Simulation summary

- CdZn5O6 [Cm], neutral V_{Zn} (site 2 of 5), 24-atom supercell: DFT (r2SCAN) total magnetic moment per cell 1.981 μB, highest spin moment of any atom 0.376 μB
- InGa6AlN8 [P3m1], neutral V_{N} (site 7 of 8), 48-atom supercell: hybrid DFT (HSE06) (remark: doubtful: the k-mesh, or the interpolation on it, may be too coarse) total magnetic moment per cell 0.500 μB, highest spin moment of any atom 0.062 μB
- Rb2N3I [P4/mbm], Se substituting for N (5-fold site), 1 in 12: AM05 total magnetic moment per cell 1 μB, highest spin moment of any atom 0.280 μB
- molybdenum trioxide-II, Ge_{Mo}, substituted fraction x = 1/8: r²SCAN+rVV10 total magnetic moment per cell 2 μB, highest spin moment of any atom 1.127 μB